Compound, Case, Theory, Remark, Result
pristine Mo(110), "reaction C3H4F3S* → C3H3F3 + SH* at a full inhibitor layer of CF3C2H4SH (bound by CF3C2H4SH → C3H4SF3* + ½ H2; 5.9 per nm²), 1.54 nm² periodic slab model", rev-vdW-DF2//r²SCAN+rVV10, "r2SCAN+rVV10 missed its lab check on layers' densities and losses; from a constrained structure, not a true saddle; the products lie above the transition state; the saddle may be that of another motion", activation barrier 1.14 eV
OH-terminated amorphous Al2O3 (7.2 OH nm⁻²), "reaction O-H* + MoO2Cl2 → O-MoO2Cl* + HCl at a full inhibitor layer of butylsilane (bound by SiH3(nBu) + H* → SiC4H11* + H2; 2.7 per nm²), less one molecule per cell,, supercell area 1.11 nm², p_gas = 10 Pa", transition-state theory on ωB97M-V//r²SCAN+rVV10, not checked against measurements; a higher saddle may lie on the way; an unconfirmed saddle; one patch of a glass that a learned potential made; the separated products may be too high; the slab has a lower form; with estimated vibrations, "log10 of the net rate per site in s⁻¹, ignoring competing reactions (250 °C) 2.1; log10 of the net rate per site in s⁻¹, ignoring competing reactions (400 °C) 1.4; log10 of the net rate per site in s⁻¹, ignoring competing reactions (550 °C) 0.9"
pristine Cu(111), "inhibitor layer of isopropanol (bound by iPrOH → C3H7O* + ½ H2), inhibitor coverage 0.7 nm⁻² (molecules), 1.48 nm² cell", r²SCAN+rVV10, -, fraction of the surface covered by the molecules' van der Waals spheres 0.16; diameter of the widest opening 9.2 Å; mean height of the molecules' top atoms above the surface 4.3 Å
O-terminated TiN(111) with 1 ML O on the sites of the next N layer and H on 1/3 of the O atoms, "tricarbonyl(trimethylenemethane)ruthenium adsorbed on a full inhibitor layer of 3-hexyne (bound by hexyne + H* → C6H11*; 3.1 per nm²), 1.62 nm² periodic slab model", r²SCAN+rVV10, not checked against measurements, molecular adsorption energy (negative if bound) -0.44 eV
OH-terminated amorphous HfO2 (6.7 OH nm⁻²), "Hf(NO3)4 adsorbed on a full inhibitor layer of acetic acid (bound by AcOH + OH* → C2H3O2* + H2O; 6.7 per nm²), supercell area 1.19 nm², p_gas = 10 Pa", transition-state theory on optB88-vdW//r²SCAN+rVV10, not checked against measurements; one patch of a glass that a learned potential made; with estimated vibrations, "log10 of the equilibrium fractional coverage by the intact molecule, ignoring reactions (250 °C) -0.1"
pristine W(110), "MoCl5 adsorbed on a full inhibitor layer of (dimethylamino)dimethyl(3,3,3-trifluoropropyl)silane (bound by SiMe2(C2H4CF3)(NMe2) → SiC6H13NF3* + CH3*; 1.3 per nm²), less one molecule per cell,, 1.48 nm² periodic slab model", optB88-vdW//r²SCAN+rVV10, not checked against measurements, molecular adsorption energy (negative if bound) -5.77 eV
pristine Ru(0001), "reaction C8H18O3P* → C8H17* + HO3P* at a full inhibitor layer of octylphosphonic acid (bound by OctPO3H2 → PC8H18O3* + ½ H2; 5.7 per nm²), 1.57 nm² periodic slab model", optB88-vdW//r²SCAN+rVV10, r2SCAN+rVV10 missed its lab check on layers' densities and losses, activation barrier 2.97 eV
pristine Ir(111), "reaction SiC5H14N* → SiC4H12N* + CH* + H* at a full inhibitor layer of (dimethylamino)trimethylsilane (bound by SiMe3(NMe2) → SiC5H14N* + ½ H2; 1.9 per nm²), 1.59 nm² periodic slab model", r²SCAN+rVV10, this method missed its lab check on layers' densities and losses; other bonds change too; the products may lie far above their lowest places, reaction energy (to the adsorbed products) -1.08 eV
amorphous Si3N4 with 4.3 NH2 and 4.3 NH per 100 Å² of surface, "reaction N-H* + Ru(tmm)(CO)3 → N-Ru(CO)3(tmm·H)* (Ru(tmm)(CO)3 = tricarbonyl(trimethylenemethane)ruthenium) at a full inhibitor layer of pinacolborane (bound by HBpin + H* → BC6H12O2* + H2; 1.7 per nm²), less one molecule per cell,, supercell area 1.16 nm², p_gas = 10 Pa", transition-state theory on rev-vdW-DF2//r²SCAN+rVV10, not checked against measurements; its edge-sharing tetrahedra may be unusually reactive; one patch of a glass that a learned potential made; the slab has a lower form; with estimated vibrations, "Arrhenius activation energy of the reaction from the adsorbed state (250 °C) 1.04 eV; log10 of the rate constant of the reaction from the adsorbed state in s⁻¹ (250 °C) 3.1; log10 of the reverse rate constant in s⁻¹ (250 °C) 8.4; log10 of the forward rate per site in s⁻¹, ignoring the reverse reaction (250 °C) -5.0"
pristine Rh(111), "reaction Ru(EtCp)2 → Ru(EtCp)* + EtCp* (Ru(EtCp)2 = bis(ethylcyclopentadienyl)ruthenium) at a full inhibitor layer of (dimethylamino)trimethylsilane (bound by SiMe3(NMe2) → SiC5H14N* + ½ H2; 2.0 per nm²), less one molecule per cell,, 0.99 nm² periodic slab model", rev-vdW-DF2//r²SCAN+rVV10, "not checked against measurements; from a constrained structure, not a true saddle; its electronic state is in doubt; r2SCAN+rVV10's magnetism here may be an artefact", "transition-state energy (relative to the separated reactants) 0.22 eV; shift of the transition-state energy by the inhibitor (inhibited less uninhibited surface, each at its best site) 2.31 eV"
OH-terminated amorphous TiO2 (4.1 OH nm⁻²), "reaction Mo(C6H6)2 → Mo(C6H6)* + C6H6, supercell area 1.46 nm², p_gas = 10 Pa", transition-state theory on rev-vdW-DF2//r²SCAN+rVV10, this method missed its lab check on sticking probabilities; a lower path may exist; a spin crossing wasn't calculated; its electronic state is in doubt; one patch of a glass that a learned potential made; the saddle covers only part of the step; the saddle may be that of another motion, log10 of the reverse rate constant in s⁻¹ (250 °C) 9.9
"amorphous Ta2O5 with 4.7 OH per nm², carrying the product of Ru(PhEt)(Et-chd) → RuC8H12* + C8H10* (and then C8H10 leaves to the gas)", "reaction Ru(Et-chd)* + H2 → RuH(Et-chd·H)*, 1.27 nm² periodic slab model", r²SCAN+rVV10, one patch of a glass that a learned potential made; the path runs on past a lower product; the precursor's own reaction is doubtful; the slab has a lower form, length of the new H-C bond in the product 1.27 Å; length of the new Ru-H bond in the product 1.66 Å
a-MoO3 surface (4.1 OH nm⁻²) representing the native oxide of molybdenum, "bis(ethylcyclopentadienyl)ruthenium adsorbed on a full inhibitor layer of ethanol (bound by EtOH + OH* → C2H5O* + H2O; 3.4 per nm²), supercell area 1.46 nm², p_gas = 10 Pa", transition-state theory on optB88-vdW//r²SCAN+rVV10, not checked against measurements; its electronic state is in doubt; one patch of a glass that a learned potential made; with estimated vibrations, "log10 of the equilibrium fractional coverage by the intact molecule, ignoring reactions (250 °C) -2.0"
rutile SnO2(110) terminated by 4.7 terminal and 4.7 bridging OH groups per nm², "(cyclopentadienyl)tris(dimethylamido)hafnium adsorbed, 1.29 nm² periodic slab model", transition-state theory on optB88-vdW//r²SCAN+rVV10, not checked against measurements; an electron probably moves on adsorption; sensitive to the slab's thickness, Arrhenius activation energy of molecular desorption (250 °C) 1.05 eV; log10 of the rate constant of molecular desorption in s⁻¹ (150 °C) 6.5; log10 of the rate constant of molecular desorption in s⁻¹ (250 °C) 8.9; log10 of the rate constant of molecular desorption in s⁻¹ (350 °C) 10.5; log10 of the rate constant of molecular desorption in s⁻¹ (450 °C) 11.6
Cu2O(100) with 5.6 bridging OH per nm² (a model of copper's native oxide), "HfCl4 adsorbed on a full inhibitor layer of acetylacetone (enol) (bound by Hacac + OH* → C5H7O2* + H2O; 2.8 per nm²), less one molecule per cell,, 1.43 nm² cell", r²SCAN+rVV10, -, shortest distance from the molecule's Cl to the surface's H 2.27 Å; shortest distance from the molecule's Hf to the surface's O 2.23 Å; shortest distance from the molecule's Hf to an inhibitor's O 2.10 Å; height of the precursor's Hf above the undisturbed layer's top heavy atom -0.9 Å; net Bader charge of the adsorbed molecule -0.17 e
Si(100) (2×1) reconstructed surface with every dimer atom capped by one H, "reaction Si-H* + Ru(tmm)(CO)3 → Si-Ru(CO)3(tmm·H)* (Ru(tmm)(CO)3 = tricarbonyl(trimethylenemethane)ruthenium), supercell area 1.18 nm², p_gas = 10 Pa", transition-state theory on HSE06-D3(BJ)//r²SCAN+rVV10, "r2SCAN+rVV10 missed its lab check on sticking probabilities; from a constrained structure, not a true saddle; with estimated vibrations", log10 of the reverse rate constant in s⁻¹ (250 °C) -11.5; log10 of the reaction probability per collision (250 °C) -14.1
pristine Ta(110), "reaction Ru(EtCp)2 → Ru(EtCp)* + EtCp* (Ru(EtCp)2 = bis(ethylcyclopentadienyl)ruthenium), 1.23 nm² periodic slab model", r²SCAN+rVV10, this method missed its lab check on barriers; a higher saddle may lie on the way, transition-state energy (relative to the separated reactants) -3.90 eV
"Si0.5Ge0.5(100) with OH on the Si end and H on the Ge end of each dimer, placed on alternate sides of the row", "reaction Ge-H* + MoOCl4 → Ge-(MoOCl4·H)*, supercell area 1.22 nm², p_gas = 10 Pa", transition-state theory on HSE06-D3(BJ)//r²SCAN+rVV10, "r2SCAN+rVV10 missed its lab check on sticking probabilities; an electron probably moves on adsorption; one random arrangement of the alloy; the product can fall back, so it assumes a further step that takes 1 s; with estimated vibrations", "log10 of the net rate per site in s⁻¹, ignoring competing reactions (150 °C) -12.8; log10 of the net rate per site in s⁻¹, ignoring competing reactions (250 °C) -10.7; log10 of the net rate per site in s⁻¹, ignoring competing reactions (350 °C) -9.2; log10 of the net rate per site in s⁻¹, ignoring competing reactions (450 °C) -8.3"
"hydroxylated monoclinic ZrO2(-111), with 4.5 bridging OH per nm², carrying the product of O-H* + MoCp2H2 → O-MoH2(C5H5)* + CpH", "reaction MoH2(C5H5)* + H2 → MoH3* + CpH, 1.33 nm² periodic slab model", r²SCAN+rVV10, not checked against measurements, reaction energy (from the separated reactants to the adsorbed products) 0.11 eV; reaction energy (from the separated reactants to the separated products) 1.74 eV; desorption energy of the gaseous product 1.63 eV
"bare cubic TaN(100), distorted", "HfCl4 adsorbed on a full inhibitor layer of ethanol (bound by EtOH → C2H5O* + ½ H2; 7.8 per nm²), 1.54 nm² periodic slab model", transition-state theory on optB88-vdW//r²SCAN+rVV10, not checked against measurements; its electronic state is in doubt; the ideal slab's distortion is peculiar to this cell; with estimated vibrations, log10 of the rate constant of molecular desorption in s⁻¹ (150 °C) 12.1; log10 of the rate constant of molecular desorption in s⁻¹ (250 °C) 12.9
pristine Co(0001), "reaction C4H7O* → C3H7* + CO* at a full inhibitor layer of butanal (bound by butanal → C4H7O* + ½ H2; 6.1 per nm²), 1.47 nm² periodic slab model", transition-state theory on optB88-vdW//r²SCAN+rVV10, r2SCAN+rVV10 missed its lab check on layers' densities and losses; the products may lie far above their lowest places; with estimated vibrations, log10 of the reverse rate constant in s⁻¹ (250 °C) 5.8
amorphous SiO2 with 4.1 OH per nm², "reaction O-H* + MoCl5 → O-MoCl4* + HCl at a full inhibitor layer of octylphosphonic acid (bound by OctPO3H2 + OH* → PC8H18O3* + H2O; 4.1 per nm²), less one molecule per cell,, 1.45 nm² cell, gas at 10 Pa", transition-state theory on optB88-vdW//r²SCAN+rVV10, not checked against measurements; an unconfirmed saddle; one patch of a glass that a learned potential made; the reference layer relaxed to a lower form; the separated products may be too high; the slab has a lower form; with estimated vibrations, "log10 of the net rate per site in s⁻¹, ignoring competing reactions (250 °C) -4.1; log10 of the net rate per site in s⁻¹, ignoring competing reactions (400 °C) -3.5; log10 of the net rate per site in s⁻¹, ignoring competing reactions (550 °C) -3.0"
"disordered RuO2 layer on Ru(0001), with 3.8 OH per nm² (a model of ruthenium's native oxide)", "reaction Ru(chd)(CO)3 → C9H7O3Ru* + H* (by C-H scission; Ru(chd)(CO)3 = tricarbonyl(1,3-cyclohexadiene)ruthenium), 1.57 nm² cell", r²SCAN+rVV10, one patch of a glass that a learned potential made, Bader charge of the reacting Ru atom at the transition state 1.30 e; Bader charge of the reacting O atom at the transition state -1.05 e; Bader charge of the reacting C atom at the transition state -0.10 e; Bader charge of the reacting H atom at the transition state 0.38 e
bare (001) face of TiSi2 in the C54 structure (Strukturbericht notation), "reaction C5H13O2Si* → C3H7* + C2H6O2Si* at a full inhibitor layer of trimethoxy(propyl)silane (bound by Si(nPr)(OMe)3 → SiC5H13O2* + CH3O*; 1.3 per nm²), 1.57 nm² periodic slab model", transition-state theory on optB88-vdW//r²SCAN+rVV10, "r2SCAN+rVV10 missed its lab check on layers' densities and losses; other bonds change too; the product can fall back, so it assumes a further step that takes 1 s; the products may lie far above their lowest places; the slab has a lower form; with estimated vibrations", "log10 of the net rate per site in s⁻¹, ignoring competing reactions (150 °C) -9.8"
wurtzite CoO(0001) with 5.7 bridging OH per nm² (a model of cobalt's native oxide), "reaction C2H5O* → C2H4 + OH* at a full inhibitor layer of ethanol (bound by EtOH + OH* → C2H5O* + H2O; 5.7 per nm²), 1.40 nm² cell", transition-state theory on rev-vdW-DF2//r²SCAN+rVV10, r2SCAN+rVV10 missed its lab check on layers' densities and losses; the initial surface has a lower form; the loss may only thin the layer; the reference surface relaxed to a lower form; this method nearly closes the oxide's gap; with estimated vibrations, "log10 of the net rate per site in s⁻¹, ignoring competing reactions (150 °C) -8.4; log10 of the net rate per site in s⁻¹, ignoring competing reactions (250 °C) -4.2; log10 of the net rate per site in s⁻¹, ignoring competing reactions (350 °C) -1.4; log10 of the net rate per site in s⁻¹, ignoring competing reactions (450 °C) 0.7"
"a-Si2N2O with NH2, OH and NH surface densities of 1.7, 3.4 and 3.4 nm⁻²", "reaction O-[C3H9Si]* + Ru(EtCp)2 → O-Ru(EtCp)* + [C3H9Si]EtCp (Ru(EtCp)2 = bis(ethylcyclopentadienyl)ruthenium) at a full inhibitor layer of (dimethylamino)trimethylsilane (bound by SiMe3(NMe2) + H* → SiC3H9* + C2H7N; 2.5 per nm²), less one molecule per cell,, supercell area 1.18 nm², p_gas = 10 Pa", transition-state theory on r²SCAN+rVV10, "not checked against measurements; a higher saddle may lie on the way; from a constrained structure, not a true saddle; its edge-sharing tetrahedra may be unusually reactive; one patch of a glass that a learned potential made; the slab has a lower form; with estimated vibrations", "log10 of the net rate per site in s⁻¹, ignoring competing reactions (150 °C) -41.8; log10 of the net rate per site in s⁻¹, ignoring competing reactions (250 °C) -34.1; log10 of the net rate per site in s⁻¹, ignoring competing reactions (350 °C) -28.8"
4H-SiC(0001) surface with one OH group bonded to each topmost Si, "reaction O-H* + Hf(MeCp)2Me(OMe) → O-Hf(MeCp)2Me* + MeOH (Hf(MeCp)2Me(OMe) = methoxo(methyl)bis(methylcyclopentadienyl)hafnium), 0.98 nm² periodic slab model", HSE06-D3(BJ)//r²SCAN+rVV10, not checked against measurements; on the hexagonally stacked one of this polytype's two terraces; the gaseous product is hardly bound there, reaction energy (from the separated reactants to the adsorbed products) 0.73 eV